Calculated properties

With r2SCAN on HSE06 geometries, we obtain for Sn on Hf's site next to W on Hf's site in monoclinic HfO2 in P21/c (charge +1, spin 1/2, about C1 symmetry, nucleus: W with 7 O at 1.93 to 2.21 Å, part of the defect and with the most spin) a net spin on the atom (in its Voronoi cell) of 0.734 electrons.